First-principles data

HSE06 hybrid DFT run on F-decorated V_N near the interface between Si3N4 and the polar GaN surfaces, d = 3.9 Å into GaN, interface 1: Ga-polar GaN(0001)/Si3N4 (remark: one site in one model; not checked against measurements) finished: F binding energy (positive if bound) relative to interstitial F 4.9 Å into GaN, Fermi level at the GaN VBM = 4.81 eV, ΔE_b (positive if bound) with respect to F_i 4.9 Å deep in the GaN, E_F at midgap(GaN) = 4.74 eV, binding energy (bound if positive) versus interstitial F at a depth of 4.9 Å in GaN, Fermi energy at the CBM of GaN = 2.40 eV